DFT (r2SCAN) run on Si on the Ni site at the (011) twin boundary in MnP-type NiSi, substituting on the most compressed Ni site, one antisite atom per 0.66 nm² (remark: not checked against measurements) finished: E_seg relative to a substitutional site in bulk NiSi (negative if bound) = -0.25 eV